Computed values

binary-encounter-Bethe (BEB) theory on Hartree-Fock orbitals with an ωB97M-V threshold run on gaseous SeMe(NCO), name: (isocyanato)(methyl)selenium (remark: not checked against measurements) finished: σ_ion (total, electron impact, 10 eV) = 0.288 Å², σ_ion (total, electron impact, 12 eV) = 0.742 Å², σ_ion (total, electron impact, 15 eV) = 1.69 Å², σ_ion (total, electron impact, 20 eV) = 3.70 Å², σ_ion (total, electron impact, 30 eV) = 7.03 Å², σ_ion (total, electron impact, 50 eV) = 9.94 Å²
binary-encounter-Bethe (BEB) theory on Hartree-Fock orbitals with an ωB97M-V threshold run on gaseous MgCl(OiPr), name: chloro(isopropoxo)magnesium (remark: not checked against measurements) finished: σ_ion (total, electron impact, 10 eV) = 0.0754 Å², σ_ion (total, electron impact, 12 eV) = 0.522 Å², σ_ion (total, electron impact, 15 eV) = 2.16 Å², σ_ion (total, electron impact, 20 eV) = 5.71 Å², σ_ion (total, electron impact, 30 eV) = 10.6 Å², σ_ion (total, electron impact, 50 eV) = 14.7 Å²
binary-encounter-Bethe (BEB) theory on Hartree-Fock orbitals with an ωB97M-V threshold run on gaseous WO2(NH2), name: amidodioxotungsten (remark: not checked against measurements; Hartree-Fock's electronic state may differ from DFT's) finished: σ_ion (total, electron impact, 10 eV) = 0.0473 Å², σ_ion (total, electron impact, 12 eV) = 0.192 Å², σ_ion (total, electron impact, 15 eV) = 0.801 Å², σ_ion (total, electron impact, 20 eV) = 2.57 Å², σ_ion (total, electron impact, 30 eV) = 5.38 Å², σ_ion (total, electron impact, 50 eV) = 7.95 Å²
binary-encounter-Bethe (BEB) theory on Hartree-Fock orbitals with an ωB97M-V threshold run on gaseous CHFI, name: fluoroiodomethyl radical (remark: not checked against measurements) finished: σ_ion (total, electron impact, 10 eV) = 0.150 Å², σ_ion (total, electron impact, 12 eV) = 0.711 Å², σ_ion (total, electron impact, 15 eV) = 1.86 Å², σ_ion (total, electron impact, 20 eV) = 3.51 Å², σ_ion (total, electron impact, 30 eV) = 5.78 Å², σ_ion (total, electron impact, 50 eV) = 7.53 Å²
binary-encounter-Bethe (BEB) theory on Hartree-Fock orbitals with an ωB97M-V threshold run on gaseous MoO2F, name: fluorodioxomolybdenum (remark: not checked against measurements; Hartree-Fock's electronic state may differ from DFT's) finished: σ_ion (total, electron impact, 10 eV) = 0.00321 Å², σ_ion (total, electron impact, 12 eV) = 0.107 Å², σ_ion (total, electron impact, 15 eV) = 0.376 Å², σ_ion (total, electron impact, 20 eV) = 1.46 Å², σ_ion (total, electron impact, 30 eV) = 3.67 Å², σ_ion (total, electron impact, 50 eV) = 5.86 Å²
binary-encounter-Bethe (BEB) theory on Hartree-Fock orbitals with an ωB97M-V threshold run on gaseous HfCpMe3, name: (cyclopentadienyl)trimethylhafnium (remark: not checked against measurements; Hartree-Fock's electronic state may differ from DFT's) finished: σ_ion (total, electron impact, 10 eV) = 0.337 Å², σ_ion (total, electron impact, 12 eV) = 1.64 Å², σ_ion (total, electron impact, 15 eV) = 3.99 Å², σ_ion (total, electron impact, 20 eV) = 9.41 Å², σ_ion (total, electron impact, 30 eV) = 17.0 Å², σ_ion (total, electron impact, 50 eV) = 23.0 Å²
binary-encounter-Bethe (BEB) theory on Hartree-Fock orbitals with an ωB97M-V threshold run on gaseous ZnCl(OiPr), name: chloro(isopropoxo)zinc (remark: not checked against measurements) finished: σ_ion (total, electron impact, 10 eV) = 0.0174 Å², σ_ion (total, electron impact, 12 eV) = 0.234 Å², σ_ion (total, electron impact, 15 eV) = 1.42 Å², σ_ion (total, electron impact, 20 eV) = 4.54 Å², σ_ion (total, electron impact, 30 eV) = 9.20 Å², σ_ion (total, electron impact, 50 eV) = 13.5 Å²
binary-encounter-Bethe (BEB) theory on Hartree-Fock orbitals with an ωB97M-V threshold run on gaseous SnHBr, name: bromohydridotin (remark: not checked against measurements) finished: σ_ion (total, electron impact, 10 eV) = 0.223 Å², σ_ion (total, electron impact, 12 eV) = 0.985 Å², σ_ion (total, electron impact, 15 eV) = 2.80 Å², σ_ion (total, electron impact, 20 eV) = 5.21 Å², σ_ion (total, electron impact, 30 eV) = 7.79 Å², σ_ion (total, electron impact, 50 eV) = 9.12 Å²
binary-encounter-Bethe (BEB) theory on Hartree-Fock orbitals with an ωB97M-V threshold run on gaseous SbH2(iPr), name: dihydrido(isopropyl)antimony (remark: not checked against measurements) finished: σ_ion (total, electron impact, 10 eV) = 0.320 Å², σ_ion (total, electron impact, 12 eV) = 0.982 Å², σ_ion (total, electron impact, 15 eV) = 2.58 Å², σ_ion (total, electron impact, 20 eV) = 5.75 Å², σ_ion (total, electron impact, 30 eV) = 10.1 Å², σ_ion (total, electron impact, 50 eV) = 13.2 Å²
binary-encounter-Bethe (BEB) theory on Hartree-Fock orbitals with an ωB97M-V threshold run on gaseous Ti(MeCp)F3, name: trifluoro(methylcyclopentadienyl)titanium (remark: not checked against measurements; Hartree-Fock's electronic state may differ from DFT's) finished: σ_ion (total, electron impact, 10 eV) = 0.0551 Å², σ_ion (total, electron impact, 12 eV) = 0.524 Å², σ_ion (total, electron impact, 15 eV) = 1.26 Å², σ_ion (total, electron impact, 20 eV) = 3.97 Å², σ_ion (total, electron impact, 30 eV) = 9.46 Å², σ_ion (total, electron impact, 50 eV) = 14.9 Å²
binary-encounter-Bethe (BEB) theory on Hartree-Fock orbitals with an ωB97M-V threshold run on gaseous CHF2CHF, name: 1,2,2-trifluoroethyl radical (remark: not checked against measurements) finished: σ_ion (total, electron impact, 10 eV) = 0.00821 Å², σ_ion (total, electron impact, 12 eV) = 0.111 Å², σ_ion (total, electron impact, 15 eV) = 0.263 Å², σ_ion (total, electron impact, 20 eV) = 0.820 Å², σ_ion (total, electron impact, 30 eV) = 2.73 Å², σ_ion (total, electron impact, 50 eV) = 5.05 Å²
binary-encounter-Bethe (BEB) theory on Hartree-Fock orbitals with an ωB97M-V threshold run on gaseous CuCl(NCMe), name: (acetonitrile)chlorocopper (remark: not checked against measurements; its ionization threshold is unsure; Hartree-Fock's electronic state may differ from DFT's) finished: σ_ion (total, electron impact, 10 eV) = 0.378 Å², σ_ion (total, electron impact, 12 eV) = 1.13 Å², σ_ion (total, electron impact, 15 eV) = 2.29 Å², σ_ion (total, electron impact, 20 eV) = 4.32 Å², σ_ion (total, electron impact, 30 eV) = 7.68 Å², σ_ion (total, electron impact, 50 eV) = 10.9 Å²
binary-encounter-Bethe (BEB) theory on Hartree-Fock orbitals with an ωB97M-V threshold run on gaseous SnHF2, name: difluorohydridotin (remark: not checked against measurements) finished: σ_ion (total, electron impact, 10 eV) = 0.000148 Å², σ_ion (total, electron impact, 12 eV) = 0.169 Å², σ_ion (total, electron impact, 15 eV) = 0.438 Å², σ_ion (total, electron impact, 20 eV) = 1.34 Å², σ_ion (total, electron impact, 30 eV) = 3.13 Å², σ_ion (total, electron impact, 50 eV) = 4.76 Å²
binary-encounter-Bethe (BEB) theory on Hartree-Fock orbitals with an ωB97M-V threshold run on gaseous NiHI, name: hydridoiodonickel (remark: not checked against measurements; Hartree-Fock's electronic state may differ from DFT's) finished: σ_ion (total, electron impact, 10 eV) = 0.205 Å², σ_ion (total, electron impact, 12 eV) = 1.25 Å², σ_ion (total, electron impact, 15 eV) = 3.01 Å², σ_ion (total, electron impact, 20 eV) = 5.21 Å², σ_ion (total, electron impact, 30 eV) = 7.65 Å², σ_ion (total, electron impact, 50 eV) = 9.03 Å²
binary-encounter-Bethe (BEB) theory on Hartree-Fock orbitals with an ωB97M-V threshold run on gaseous PGMEA, name: 1-methoxy-2-propyl acetate (remark: not checked against measurements) finished: σ_ion (total, electron impact, 10 eV) = 0.00796 Å², σ_ion (total, electron impact, 12 eV) = 0.207 Å², σ_ion (total, electron impact, 15 eV) = 1.11 Å², σ_ion (total, electron impact, 20 eV) = 4.39 Å², σ_ion (total, electron impact, 30 eV) = 10.4 Å², σ_ion (total, electron impact, 50 eV) = 16.1 Å²
binary-encounter-Bethe (BEB) theory on Hartree-Fock orbitals with an ωB97M-V threshold run on gaseous TaFCl3, name: trichlorofluorotantalum (remark: not checked against measurements; Hartree-Fock's electronic state may differ from DFT's) finished: σ_ion (total, electron impact, 10 eV) = 0.185 Å², σ_ion (total, electron impact, 12 eV) = 0.363 Å², σ_ion (total, electron impact, 15 eV) = 1.19 Å², σ_ion (total, electron impact, 20 eV) = 4.31 Å², σ_ion (total, electron impact, 30 eV) = 8.71 Å², σ_ion (total, electron impact, 50 eV) = 12.4 Å²